| crystal | system | theory | remark | bond dissociation energy at 0 K [eV] |
|---|---|---|---|---|
| the gas-phase dissociation FeCpMe(CO)2 → FeMe(CO)2 + Cp | - | PBE0-D3(BJ)//ωB97X-D3(BJ) | not checked against measurements; the double hybrid and the other functionals disagree; a ground state's spin is unsure | 3.33 |
| gas-phase dissociation Zr(NMe2)3(OSiH3) → Zr(NMe2)3 + SiH3O | - | r2SCAN-D4//ωB97X-D3(BJ) | not checked against measurements | 5.63 |
| the gas-phase dissociation Zr(NMe2)3(O2CH) → Zr(NMe2)2(O2CH) + NMe2 | - | B2GP-PLYP-D3(BJ)//ωB97X-D3(BJ) | not checked against measurements | 3.93 |
| gas-phase dissociation CoCp(thf) → CoCp + THF | thf: tetrahydrofuran | B2GP-PLYP-D3(BJ)//ωB97X-D3(BJ) | not checked against measurements | 1.17 |